Computed values

We ran r²SCAN+rVV10 on BaLaAgS3 (C2/m) and found that its single-crystal elastic constant C46 is -3.8 GPa.
When DyNi2Ge2 (I4/mmm, #139) is calculated with DFT (r2SCAN) (remark: metallic, and in good metals electrons carry most of the heat), the Pugh's ductility index (B/G) is 2.40, the longitudinal speed of sound is 4.79 km s⁻¹, the transverse speed of sound is 2.48 km s⁻¹, the vm is 2.77 km s⁻¹, the Debye temperature is 329 K and the κL,min is 0.86 W m⁻¹ K⁻¹.
We ran DFT (r2SCAN) on TaV3C2 (Imma) and found that its spectral reflectance R(λ) at 450 nm is 50 %, its spectral reflectance R(λ) at 550 nm is 52 %, its spectral reflectance R(λ) at 633 nm is 52 % and its spectral reflectance R(λ) at 650 nm is 52 %.
We ran r²SCAN+rVV10 on BaSr3Pd (Cmmm, #65) and found that its real part of the dielectric function at 633 nm is -7.4 and its Im(ε) at 633 nm is 8.4.